At the rev-vdW-DF2 level, neutral antisite Ge on the W sublattice (Ge_W) (next to 2 Ge and 8 Si) in NbW₂GeSi₅ (space group Cm) (27-atom supercell, elemental reference states) shows an E_form of 4.1 eV.
At the r2SCAN level, a neutral vacancy on the Si sublattice (V_Si) (next to 1 Si and 3 Sn) in ordered Sn₀.₂₅Si₀.₇₅ (space group P3m1) (silicon-rich, 36 atoms/cell) (remark: doubtful) shows an E_form of 1.2 eV.
According to PBEsol, a neutral vacancy on the Si sublattice (V_Si) (site 4 of 5) in ordered Sn₀.₅Si₂.₅N₄ (space group Pm) (28-atom supercell, elemental reference states) (remark: doubtful: the cell isn't fully relaxed) has an E_form of 10.1 eV.
At the PW91 level, a neutral Li interstitial in GeSi3O8 (space group Cmmm) (24-atom cell, from the pure elements) (remark: doubtful: it includes the strain energy of another functional's geometry) shows an E_form of 2.9 eV.
According to PBEsol, a neutral vacancy on the Ge sublattice (V_Ge) in WGe₂ (space group I4/mmm) (tungsten-rich, 48 atoms/cell) has an E_form of 1.2 eV.
At the PBEsol level, a neutral Al-on-In antisite in InGaAl2O6 (space group R3) (40-atom cell, from the pure elements) shows an E_form of -3.5 eV.
At the PBEsol level, a neutral Pt-on-Ni antisite in PtNiSi2 (space group Pmc21) (32-atom cell, from the pure elements) shows an E_form of -0.2 eV.
According to MACE-MPA-0 (machine-learned potential), a neutral vacancy on the Sc sublattice (V_Sc) (site 2 of 2) in Sc₂GaAlO₆ (space group R3) (40-atom supercell, elemental reference states) has an E_form of 11.4 eV.
According to r2SCAN, neutral antisite Te on the Hg sublattice (Te_Hg) (site 2 of 2) in ZnCd₂Hg₃S₃Te₃ (space group Cm) (36-atom supercell, elemental reference states) has an E_form of 1.9 eV.
At the PET-OMat-S (machine-learned potential) level, a neutral As-on-Tl antisite in Tl3AsSe3 (space group R3m) (28-atom cell, from the pure elements) shows an E_form of 1.6 eV.
At the PBE level, a neutral vacancy on the Ti sublattice (V_Ti) in BaTiO₃ (space group Cmm2) (+2.4% biaxial (110) strain, 30-atom supercell, elemental reference states) shows an E_form of 13.4 eV.
According to r2SCAN, neutral antisite Si on the Ge sublattice (Si_Ge) in ordered PtGe₀.₅Si₀.₅ (space group Pmc2₁) (32-atom supercell, elemental reference states) has an E_form of -0.5 eV.